First-principles data

We ran revPBE on K6Yb3P5S20 in C2/c and found that its net spin moment is 0.09 μB per atom.